Computed values

Task: estimate the LDA on r2SCAN+rVV10 geometries result for a wurtzite Al0.86B0.14N(0001) film sandwiched between V-terminated VN(111) electrodes under short-circuit conditions (rock-salt VN contacts strained to fit a film 8 cation layers thick, ordered alloy with the less common cation in zigzag chains, single polarization domain) (remark: not checked against measurements; an interface reacted; sensitive to spin).
Answer: out-of-plane electric field in the film (negative when opposite to the polarization) 1.0 MV/cm

Task: estimate the DFT (r2SCAN) result for InGaZnO4 (R3m) with B on 11.1% of the In sites (1.4×10²¹ cm⁻³) (crystal with Ga and Zn in separate layers, periodic array of neutral dopants, at the undoped r2SCAN lattice, site symmetry m, no spin-orbit coupling) (remark: not checked against measurements; another form is close in energy, and other methods may prefer it).
Answer: folding-corrected conduction band slope dE/dk relative to the undoped band's, at the energy one electron per dopant would fill up to 0.95, spectral weight retained by the unfolded CB at the energy that one electron per dopant would fill it to 89 %, proportion of conduction-band wavefunction weight on B sites at EF assuming one electron per dopant 0.7 % and wavefunction weight of the undoped conduction band on the replaced atom, at the nominal Fermi level for one electron per impurity atom 3.0 %

Task: estimate the r2SCAN+rVV10 result for the reaction N-H* + SiH3(NiPr2) → N-SiH3* + HNiPr2 (first ligand exchange) on aminated monoclinic HfO2(001), with 3.8 bridging NH2 and 3.8 bridging OH per nm² (slab area 1.06 nm² per cell) (remark: this method missed its lab check on barriers).
Answer: Ea (from the adsorbed state) 0.98 eV, ETS relative to the separated reactants 0.23 eV and reverse barrier height measured from the adsorbed product state 0.52 eV

Task: estimate the rev-vdW-DF2 result for the band of the skeletal bend at N bonded to Al, two C and Hf (mixed with the Hf-N stretch of N bonded to Al, two C and Hf; Al-N stretch of N bonded to Al, two C and Hf; the lower in wavenumber of 2 such; one mode per cell) at the reacting site after the step Hf(NMe2)4 → Hf(NMe2)3* + NMe2* on clean (111) surface of aluminum (supercell cross-section 1.1 nm²) (remark: such values missed their lab check in r2SCAN+rVV10; the product may have lower forms).
Answer: harmonic wavenumber 409 cm-1